DFT results

TaNi₆Te₂ (C2/m), spin-restricted; r2SCAN; formation energy per atom -0.23 eV atom⁻¹
MnAlTi5TaO16 (Cmm2); r2SCAN+U; calculated density 5.11 g/cm³; ΔE vs. competing phases 19 meV/atom
Zn2SeS (P-4m2); r2SCAN; shear modulus G 33 GPa; Young's modulus 85 GPa
La2C2As (Cmmm); r2SCAN; calculated density 5.47 g/cm³; ΔE vs. competing phases 73 meV/atom; cohesive energy 6.05 eV atom⁻¹; DOS(EF) 0.28 per eV per atom
Fe₆AlSi (Fm-3m); r2SCAN; net spin moment 1.83 Bohr magnetons per atom; vs experiment: Fe3Al0.5Si0.5 (alloy, Fm-3m): saturation moment per atom = 1.18 μB (spontaneous magnetisation at 300 K, vibrating sample magnetometer)
Co₂MnGe (Imm2); r2SCAN; net spin moment 1.64 Bohr magnetons per atom; vs experiment: Co2MnGe (Fm-3m): saturation moment per atom = 1.27 μB (magnetisation measurement)
RbTl₂BiSe₃ (100) (P2₁3); r2SCAN+rVV10; surface energy γ 0.30 J/m²
Nb₃Ir₅ (101) (I4/mmm); learned potential, on a structure that it relaxed and DFT didn't; MLIP adsorption energy of CO at the MLIP-relaxed geometry, without DFT relaxation -1.90 eV